* CrIr8 [I4/mmm]: SevenNet-0 (machine-learned potential) volume 14.3 Å^3/atom
* (0 1 0) WSi3C4 surface [Cm, no. 8], 7.7 Å thick film: r²SCAN specific surface energy 2.17 J/m²
* (11-20) LuCuO2 surface [R-3m, no. 166], 5.1 Å thick film: PBEsol EA 2.23 eV
* Pd3NiGa4 [R3, no. 146], Ga-site Zn (next to 6 Ga, 1 Ni and 6 Pd), 6.25% Zn-doped: HSE06 density of states N(E) averaged over approximately EF ± 0.4 eV 0.284 states/eV per atom
* AgAl6 [I4/mmm], (101) surface, 8.6 Å film: LDA E_vac − EF 3.87 eV
* LiLuC2O6 [R-3], Pb substituting for Lu, 1 in 4: TASK theoretical maximum gap around the Fermi energy 5.019 eV, theoretical occupied-unoccupied gap 0.321 eV
* (0 1 0) Cu2CdGeS3Se surface [Cm, no. 8], 7.8 Å thick film: PBEsol specific surface energy 0.59 J/m²
* MgHgZn2S4 [R3m, no. 160]: r²SCAN+SOC (remark: doubtful: it includes the strain energy of another functional's geometry) heat of formation -0.95 eV per atom
* Ag2Cu3Al, (001) thin film, ~13 Å thick, indexed on the ordered crystal's axes, outermost Ag replaced by Pt: PBEsol E_vac − EF 5.08 eV
* (1 0 0) MgAgCu2 surface [I4/mmm, no. 139], 5.8 Å thick film: r²SCAN+SOC density of states N(E) averaged over approximately EF ± 0.2 eV 0.338 states/eV per atom
* InAl5 [P4/mmm, no. 123]: HSE03 density of states N(E) averaged over approximately EF ± 0.2 eV 0.379 states/eV per atom
* HfS2 [R-3m], sheet, 2 layers: HSE06+D3 EA 4.99 eV
* (1 0 0) H2V2O5 surface [C2/m, no. 12], 6.0 Å thick film: r²SCAN specific surface energy 0.46 J/m²
* PbTe2 [Pnnm], (001) surface, 4.7 Å film: rev-vdW-DF2 specific surface energy 0.24 J/m²
* BaCaTa2O6 [P4/mmm, no. 123]: r²SCAN+rVV10 density of states N(E) averaged over approximately EF ± 0.4 eV 0.242 states/eV per atom
* Sr5InGe2 [Fmmm], Al substituting for In, 1 in 4: r²SCAN density of states N(E) averaged over approximately EF ± 0.4 eV 0.720 states/eV per atom
* (11-20) K6O2Se surface [P-31m, no. 162], 13.8 Å thick film: LDA EA 0.99 eV
* MgHfAs2, (11-20) thin film, ca. 8 Å thick, in the ordered crystal's own setting: r²SCAN ionization potential (IP) 4.41 eV
* (1 0 0) PoGa2Se4 surface [I4/m, no. 87], 11.3 Å thick film: PBEsol EA 4.61 eV
* (1 0 1) AuAgIn4 surface [P4/mmm, no. 123], 15.1 Å thick film: PBEsol specific surface energy 0.68 J/m²
* (0 1 0) VCr5 surface [Cmmm, no. 65], 18.0 Å thick film: PBEsol specific surface energy 3.57 J/m²
* ordered Mo1.5W1.5Si [R32, no. 155]: HSE06 volume 14.5 Å^3/atom
* (10-10) Sr2Ag6Sn surface [P-3m1, no. 164], 10.3 Å thick film: PBEsol density of states N(E) averaged over approximately EF ± 0.2 eV 0.444 states/eV per atom
* (0001) K4PdAs2 surface [R-3m, no. 166], 9.2 Å thick film: HSE06 E_vac − EF 2.46 eV
* TiIrAl3 [Pm-3m, no. 221], neutral H interstitial defect, 30-atom supercell: BLYP density of states N(E) averaged over approximately EF ± 0.4 eV 0.754 states/eV per atom, degree of spin polarisation around EF 38.18 %, net spin magnetic moment per cell 5.76 μ_B, largest atomic spin magnetic moment 0.795 μ_B
* Ti2CoGe [Pmc21, no. 26]: r²SCAN density 6.402 g/cm3, average distance from each atom to its closest neighbor 2.437 angstrom, a 3.750 angstrom, unit cell dimension b 5.068 angstrom, c 6.204 angstrom, mean Ti–neighbor distance (7 nearest neighbors) 2.618 angstrom
* Ti2Ir2Co2ZnIn [P-4m2, no. 115], Zn-site Cd, substitution level 1/4: r²SCAN a 4.338 angstrom, c 6.129 angstrom, avg. dopant–NN distance (8 neighbors) 2.690 angstrom, volume change per atom 1.393 %
* (0 1 0) TiPt2 surface [Immm, no. 71], 7.5 Å thick film: r²SCAN average distance from each atom to its closest neighbor 2.612 angstrom, film thickness measured between the outermost atomic centers 5.569 angstrom, closest atom–atom distance 2.569 angstrom
* (0 0 1) NpSi surface [Cmcm, no. 63], 6.8 Å thick film: PBEsol density of states N(E) averaged over approximately EF ± 0.2 eV 2.489 states/eV per atom
* ZrUS2Se2 [Pmn21, no. 31]: HSE12s (remark: doubtful: it includes the strain energy of another functional's geometry) ΔH_mix relative to USSe (Pnma) and ZrSSe (Pnma) 23.03 meV per atom
* K2NaCrF6 [Fm-3m], (110) surface, 5.8 Å film: r²SCAN net spin moment 0.30 μ_B/atom
* (0 0 1) LaIrIn4 surface [Pmma, no. 51], 22.3 Å thick film: PBEsol E_vac − EF 3.39 eV